First-principles data

monoclinic ZrO2 in P2_1/c, no. 14, H_i-H_i, charge +1, spin 1/2, about C1 symmetry, nucleus: Zr with 7 O at 2.07 to 2.27 Å, 3.25 Å from the atom with the most spin by r2SCAN on HSE06 geometries (remark: not checked against measurements; this charge is never the stable one) -> quadrupole coupling eQVzz/h of ⁹¹Zr -16.3 MHz
HfZrO4 in Pc, no. 7, point defect Sb_Hf, polar orthorhombic phase, Hf and Zr in alternate (001) planes, charge -2, spin 1/2, about C1 symmetry, nucleus: Zr with 7 O at 2.08 to 2.29 Å, 3.33 Å from the atom with the most spin by DD-PBE0 on HSE06 geometries (remark: not checked against measurements; this charge is never the stable one; a lower, rearranged state exists) -> quadrupole coupling eQVzz/h of ⁹¹Zr 23.6 MHz